Formula; Space group; Case; Functional; Remark; Result
CmCdO2; P4/mmm, #123; -; WC; doubtful: it includes the strain energy of another functional's geometry; ΔE_mix vs. Fm-3m CmO and Fm-3m CdO 1.923 meV/atom
LaSc2Al3; -; (110) film, about 12 Å thick (on the ordered crystal's own axes), with Zn for the outermost Al; HSE06 hybrid DFT; -; theoretical band gap E_g 0.0 eV